Computed values

crystal; case; theory; remark; quadrupole coupling eQVzz/h of ⁵⁵Mn [MHz]; field-gradient asymmetry η
wurtzite gallium nitride; Mn incorporated on the Ga sublattice adjacent to a Ga monovacancy, charge -2, spin 3/2, about Cs symmetry, nucleus: Mn with 4 N at 1.72 to 1.99 Å, part of the defect and with the most spin; HSE06; "not checked against measurements; may be spin-contaminated"; 75.5; 0.35